Within LDA on r2SCAN+rVV10 geometries, a freestanding ZrO2 membrane with (001) faces and 6 cation layers, derived from the antipolar orthorhombic Pbca polymorph (ε∥ = -1.5% (biaxial), both faces clean, (hkl) in the 10.1 × 5.3 × 5.1 Å setting) (remark: not checked against measurements) is found to have a surface energy per unit area (mean of both faces, relative to the equally strained crystal) of 2.0 J m-2, an E_rel (ref. bulk m-phase, P21/c, at zero strain) of 546.2 meV per cation, an energy of the corresponding bulk at the same strain with respect to unstrained monoclinic (P21/c) bulk of 22.2 meV per cation and an absolute difference in E_vac between the top and bottom surfaces of 0.00 eV. Within r2SCAN+rVV10, a freestanding HfO2 membrane with (111) faces and 8 cation layers, derived from the monoclinic P21/c polymorph (double-sided H2O adsorption, 4 per side per 49 Å² cell) (remark: this method missed its lab check) is found to have a surface energy per unit area (mean of both faces, relative to the crystal and free H2O at 0 K) of -0.2 J m-2 and a ΔE_ads per H2O vs. the bare slab (exothermic if negative) of -1.430 eV.